Within PET-OMat-S (machine-learned potential), a neutral native In interstitial (In_i) in Hf4InTe8 in R-3m, #166 (vs. pure elements, 26 atoms/cell) is found to have an E_form of 0.4 eV.